Computed values

[r2SCAN+D3(BJ)] Pt4SSe4Te3 in Pm, sheet, 1 layer: mean nearest-neighbour distance = 2.535 Å, out-of-plane distance between the outermost atoms = 8.458 Å, length of lattice vector a = 3.790 Å, cell length b = 6.557 Å
[r2SCAN+rVV10] BaSrW2O8 in I-4m2 (remark: doubtful): hole conductivity effective mass (directional harmonic mean) = 2.617 m₀
[r²SCAN] Au7AgIn2Sn2 in C2/m, gallium substituting for tin, 1/4 substitution (remark: doubtful: it includes the strain energy of another functional's geometry): substitutional energy = 0.2 eV
[r²SCAN] LuHCl, carbon substituting for hydrogen in a sheet, 1/8 substitution: substitutional energy = 1.6 eV
[HSEsol] AgAl in P21/m, (001) surface, film 13.3 angstroms in thickness: work function φ = 4.5 eV
[GGA-PBEsol] RbAlSbH in R3m (remark: without LO-TO splitting): highest Γ-point phonon frequency = 1551 cm⁻¹
[HSE] Rb6Zn3PTe5 in P-1, close pair: closest separation of the P atom pair = 2.536 Å
[r2SCAN+D3(BJ)-ATM] Ga5AlAs5Sb in Pm, neutral oxygen at an interstitial site, relative to the pure elements, supercell of 24 atoms (remark: doubtful: it includes the strain energy of another functional's geometry): energy of formation = -1.8 eV
[GGA-PBEsol] Sc3TiN4 in Cmmm, neutral scandium vacancy (site 2 of 2), 32-atom host supercell: electronic DOS in a window of about ±0.4 eV centered on the Fermi energy = 0.093 states/eV per atom
[DFT-LDA] MgZn2SSe2 in I-4m2, phosphorus substituting for selenium, 1/10 substitution: net spin magnetic moment per cell = 1 μ_B, largest local spin magnetic moment μ_spin = 0.252 μ_B
[OFR2] HfZrZn4 in Immm, (100) surface, film 4.3 angstroms in thickness: theoretical band gap = 0.0 eV
[HSE] SrAg2GaSi, (100) film, about 9 Å thick (on the ordered crystal's own axes): electronic DOS in a window of about ±0.2 eV centered on the Fermi energy = 0.248 states/eV per atom